First-principles data

Crystal & Case & Theory & Remark & O 1s binding energy (referenced to the vacuum level of the adsorbate-free surface, calibrated to one measured line) [eV] & O 1s relative binding energy (substrate line set to zero) [eV] & O 1s core-level shift excluding final-state screening, relative to the same line of the substrate [eV] & O 1s core-level shift from the substrate line (final-state part only) [eV] \\
\hline
α-cristobalite SiO2(101) with 4.9 single silanols per nm² & surface O atom (bonded to Si, and to Hf of the adsorbate; 0.4 Å below the adsorbate-free surface's top heavy atom) beside the adsorbed product of the step Hf-O-H* + AlMe3 → Hf-O-AlMe2* + CH4 (earlier: HfCl4 binds at O-H and loses Cl as HCl, then H2O replaces the grafted group's Cl with OH, releasing HCl (three times)), coverage 0.61 per nm² & r2SCAN ΔSCF on r2SCAN+rVV10 geometries & its lab check passed, but had no case like this; the product may have lower forms & 537.33 & -0.64 & -0.09 & -0.55 \\